Calculated properties

HCOO adsorbate on the Mo(110) slab with a pre-existing adlayer of 2.3 Cp rings/nm², slab cell with a surface area of 1.75 nm² by RPBE//rev-vdW-DF2 (remark: the same calculation in rev-vdW-DF2 missed its lab check on clean surfaces; the clean surface's cell may differ in width) -> shift in adsorption energy vs. the clean surface (positive if weaker) 0.18 eV
additional H adatom on Ru(0001) already carrying 10.1 H atoms/nm², slab cell with a surface area of 1.59 nm² by optB88-vdW//rev-vdW-DF2 (remark: the same calculation in rev-vdW-DF2 missed its lab check on clean surfaces; the search may have missed a lower arrangement of the layer; the clean surface's cell may differ in width) -> shift in adsorption energy vs. the clean surface (positive if weaker) 0.08 eV
HCO adsorbed on Ir(111) precovered with 1.9 (MeCp) per nm², 1.61 nm² cell by r²SCAN+rVV10//rev-vdW-DF2 (remark: the same calculation in rev-vdW-DF2 missed its lab check on clean surfaces; the clean surface's cell may differ in width) -> shift in adsorption energy vs. the clean surface (positive if weaker) 0.11 eV
Cu(dmap)2 adsorbed on Al-terminated θ-CuAl2(001) precovered with 3.8 CH3 per nm², 1.83 nm² cell, dmap: 1-dimethylamino-2-propoxide by RPBE//rev-vdW-DF2 (remark: the same calculation in rev-vdW-DF2 missed its lab check on clean surfaces; the surface itself rearranges; the layer rearranges into a higher form than its reference, and a lower one may exist; the search may have missed a lower arrangement of the layer; it binds differently on the clean surface) -> shift in adsorption energy vs. the clean surface (positive if weaker) 1.20 eV
Rh(C2H4)2(acac) adsorbed on Rh(111) precovered with 15.9 Si per nm², 1.57 nm² cell, acac: acetylacetonate by optB88-vdW//rev-vdW-DF2 (remark: the same calculation in rev-vdW-DF2 missed its lab check on clean surfaces; it may split as it lands; it binds differently on the clean surface) -> shift in adsorption energy vs. the clean surface (positive if weaker) 1.28 eV
Ni(cyclo[CCHCHCHCH])(CH2CHCH2) adsorbed on Al/Ni-terminated NiAl(110) precovered with 0.6 Ni(Cp) per nm², slab cell with a surface area of 1.64 nm² by RPBE//rev-vdW-DF2 (remark: the same calculation in rev-vdW-DF2 missed its lab check on clean surfaces; the clean surface's cell may differ in width) -> shift in adsorption energy vs. the clean surface (positive if weaker) 0.10 eV
Mo(N(CH3)2)2 adsorbed on Si-terminated tetragonal MoSi2(112) precovered with 14.5 Si per nm², slab cell with a surface area of 1.65 nm² by RPBE//rev-vdW-DF2 (remark: the same calculation in rev-vdW-DF2 missed its lab check on clean surfaces; the surface itself rearranges; the search may have missed a lower arrangement of the layer; the clean surface's cell may differ in width) -> shift in adsorption energy vs. the clean surface (positive if weaker) 1.52 eV